Computed values

Compound & Space group & Functional & Result \\
\hline
Re2O5(SO4)2 & Pbcm & r2SCAN+rVV10 & average Bader volume of Re 9.4 Å^3; average Bader volume of S 3.6 Å^3; average Bader volume of O 14.4 Å^3 \\
Zr2Ti5Ni2Zn & P4/mbm & r2SCAN & electric field gradient Vzz at Zr 4.08 ×10²¹ V/m²; ηQ(Zr) 0.27; Zr quadrupolar coupling magnitude 17.4 MHz; highest ν_NQR(Zr) 5.13 MHz; electric field gradient Vzz at Ni 6.62 ×10²¹ V/m²; ηQ(Ni) 0.08 \\
HfCuAl5 & P4/mmm & r2SCAN & Im ε_inter at ħω = 3 eV 21; Im ε_inter at ħω = 5 eV 8.4 \\
Bi2Ti2O7 & Fd-3m & r2SCAN & electric field gradient Vzz at Bi -29.2 ×10²¹ V/m²; ηQ(Bi) 0.00; Bi quadrupolar coupling magnitude 298 MHz; highest ν_NQR(Bi) 49.6 MHz; electric field gradient Vzz at Ti 2.70 ×10²¹ V/m²; ηQ(Ti) 0.00 \\
Ca2PdAl12 & P4/nbm & r2SCAN & mean atomic volume 19.6 A^3/atom \\
Ba3Mg7Al2 & R-3m & r2SCAN & formation energy per atom -0.08 eV per atom \\
Y2CoIn8 & P4/mmm & r2SCAN & minimum cobalt–indium bond distance d_min 2.70 angstrom; minimum In–In interatomic distance 2.86 angstrom; minimum yttrium–indium bond distance d_min 3.22 angstrom \\
TiNb2Mn & I4/mmm & r2SCAN & Re(ε) at 633 nm -0.75; imaginary permittivity ε″ at 633 nm 30 \\
CoS & P4/m & r2SCAN shifted to the HSE06 gap & refractive index for 589 nm light polarised normal to the c axis 3.14; refractive index nc at 589 nm 3.24 \\
LaIrAl & Pnma & r2SCAN & 5d-projected electron count per La site in the occupied bands 2.3; La 5d-band center vs. EF (occupied states) -2.68 eV; 4f-projected electron count per La site in the occupied bands 0.2; La 4f-band center vs. EF (occupied states) -1.94 eV; 5d-projected electron count per Ir site in the occupied bands 8.1; Ir 5d-band center vs. EF (occupied states) -2.62 eV \\
Ag14AuTe & Amm2 & r2SCAN & avg. Bader charge (Ag) 0.03 e; avg. Bader charge (Au) -0.39 e; avg. Bader charge (Te) -0.01 e \\
Ag5AuZn4 & C2/m & r2SCAN & avg. Bader charge (Ag) -0.05 e; avg. Bader charge (Au) -0.61 e; avg. Bader charge (Zn) 0.22 e \\
NaSi3BO8 & P-1 & r2SCAN & elastic tensor component C24 -33.7 GPa; elastic tensor component C25 6.2 GPa; elastic tensor component C26 -12.8 GPa; elastic tensor component C34 -21.7 GPa; elastic tensor component C35 6.5 GPa; elastic tensor component C36 6.0 GPa \\
Zn2AsBr & I-42d & r2SCAN+rVV10 & energy above the ground-state hull 17 meV/atom; cohesive energy of the solid 2.46 eV per atom; mass density 4.85 g/cm³ \\
Cs3KNp2Se6 & C2/m & r2SCAN+rVV10 shifted to the HSE06 gap & computed absorption onset relative to the band gap 0.16 eV; direct absorption edge (α = 10 μm⁻¹) 2.97 eV; coefficient of direct absorption for 589 nm light 3.3 per μm; limiting efficiency of a 0.5-micrometre-thick solar cell based on the direct absorption spectrum 22.6 % \\
KNa3Pa2S6 & C2/m & HSE06 & computed band gap Eg 2.04 eV \\
Cs(NH3)2Te & C2/c & r2SCAN+rVV10 & 450 nm reflectance 16 %; 550 nm reflectance 9 %; 633 nm reflectance 9 %; 650 nm reflectance 15 % \\
CaNiGe3 & I4mm & r2SCAN & shear modulus G 39.4 GPa; Young's modulus (Y) 103 GPa; transverse contraction ratio 0.31; mass density 5.83 g/cm³; modulus of hydrostatic compression 88.1 GPa; universal anisotropy index A^U 0.08 \\
Sc4GaSiN2 & P-6m2 & r2SCAN & CIELAB lightness L* 77; a* coordinate in CIELAB color space 0.00; CIELAB b* (+ yellow, − blue) 5; metric chroma C*ab 5 \\
LaBi3S6 & P21/m & r2SCAN+rVV10 & average Bader volume of La 20.6 Å^3; average Bader volume of Bi 22.6 Å^3; average Bader volume of S 28.5 Å^3 \\
LiZnBO3 & P-1 & HSE06 & computed band gap Eg 5.55 eV \\
Cs2PbV2O7 & R-3m & r2SCAN & conduction-band effective mass parallel to the ab plane 3.3 m₀; c-axis electron effective mass 2.3 m₀ \\
SrB2Se4 & P21/c & r2SCAN & computed band gap Eg 2.55 eV \\
Ac2NSBr & C2/m & r2SCAN+rVV10 & energy spacing of the two uppermost valence bands 0.45 eV \\
HgBeTe2 & Cm & r2SCAN+rVV10 & shear modulus G 23.7 GPa; Young's modulus (Y) 61.5 GPa; transverse contraction ratio 0.30; mass density 6.93 g/cm³; modulus of hydrostatic compression 50.6 GPa; universal anisotropy index A^U 0.63 \\
ScAu3Al & C2/m & r2SCAN & scandium 3d density of states at the Fermi energy per eV per scandium atom 0.42; gold 5d density of states at the Fermi energy per eV per gold atom 0.045; aluminum 3p density of states at the Fermi energy per eV per aluminum atom 0.22 \\
Rh2Pd3Pt2 & C2/m & r2SCAN & rhodium 4d density of states at the Fermi energy per eV per rhodium atom 1.28; palladium 4d density of states at the Fermi energy per eV per palladium atom 0.72; platinum 5d density of states at the Fermi energy per eV per platinum atom 0.94 \\
UO2At & Cmcm & r2SCAN+rVV10 shifted to the HSE06 gap & a-axis refractive index at 589 nm 2.40; refractive index along the b axis at 589 nm 3.30; refractive index nc at 589 nm 3.63 \\
Ba2ScZrSe6 & Fm-3m & r2SCAN+rVV10 & barium 5d density of states at the Fermi energy per eV per barium atom 0.076; scandium 3d density of states at the Fermi energy per eV per scandium atom 0.009; zirconium 4d density of states at the Fermi energy per eV per zirconium atom 0.012; selenium 4p density of states at the Fermi energy per eV per selenium atom 0.56 \\
Na2CrCl2F2 & P-1 & r2SCAN+U & minimum chromium–fluorine bond distance d_min 1.95 angstrom; minimum sodium–fluorine bond distance d_min 2.24 angstrom; minimum chromium–chlorine bond distance d_min 2.46 angstrom \\
MgNiB4 & Pbam & r2SCAN & CIELAB lightness L* 70; a* coordinate in CIELAB color space 0.00; CIELAB b* (+ yellow, − blue) -1; metric chroma C*ab 1 \\
Sc3CuN & Imma & r2SCAN & Im ε_inter at ħω = 0.5 eV 17; Im ε_inter at ħω = 0.75 eV 14; Im ε_inter at ħω = 1 eV 16; Im ε_inter at ħω = 1.25 eV 19; Im ε_inter at ħω = 1.5 eV 15; Im ε_inter at ħω = 2 eV 13 \\